A neutral vacancy on the gallium sublattice (V$_\text{Ga}$) in Ga$_{2}$N$_{2}$TaTi$_{3}$ (P3m1) (gallium chemical potential at its upper limit) was studied in r²SCAN, where its formation energy equals 2.3 eV.

Within HSE, a neutral vacancy on the selenium sublattice (V$_\text{Se}$) in Cd$_{2}$Se$_{3}$Zn (Imm2) (selenium chemical potential at its upper limit) is found to have a formation energy of 3.0 eV.